N diffusion along the bcc-Mo Σ13 (431)[-111] symmetrical tilt grain boundary / RPBE (remark: the same calculation in r2SCAN missed its lab check) / Q = E_f + E_m along [-111] (E_f = 0 if no defect must form): 0.84 eV / Q = E_f + E_m along [2-57] (E_f = 0 if no defect must form): 1.13 eV / change in diffusion activation energy from bulk to boundary (direction of lowest activation energy): 0.15 eV / minimum Q_gb plus segregation energy, relative to lattice diffusion: -1.37 eV
silver diffusion along the (11-22)[1-100] symmetric tilt grain boundary in hexagonal close-packed ruthenium / DFT-PBEsol (remark: the same calculation in r2SCAN missed its lab check) / Q = E_f + E_m along [1-100] (E_f = 0 if no defect must form): 4.31 eV / Q = E_f + E_m along [11-2-3] (E_f = 0 if no defect must form): 3.74 eV / change in diffusion activation energy from bulk to boundary (direction of lowest activation energy): -1.37 eV / minimum Q_gb plus segregation energy, relative to lattice diffusion: -1.83 eV
Ti diffusion along the Σ11 (113)[1-10] symmetric tilt grain boundary in fcc Rh / RPBE (remark: the same calculation in r2SCAN missed its lab check) / Q = E_f + E_m along [1-10] (E_f = 0 if no defect must form): 2.14 eV / Q = E_f + E_m along [33-2] (E_f = 0 if no defect must form): 2.98 eV / change in diffusion activation energy from bulk to boundary (direction of lowest activation energy): -1.32 eV / minimum Q_gb plus segregation energy, relative to lattice diffusion: -1.36 eV
H transport along the Σ9 (221) symmetric [1-10]-tilt grain boundary in face-centered cubic Ir / RPBE (remark: the same calculation in r2SCAN missed its lab check) / Q = E_f + E_m along [1-10] (E_f = 0 if no defect must form): 0.17 eV / Q = E_f + E_m along [11-4] (E_f = 0 if no defect must form): 0.86 eV / change in diffusion activation energy from bulk to boundary (direction of lowest activation energy): -0.14 eV / minimum Q_gb plus segregation energy, relative to lattice diffusion: -0.92 eV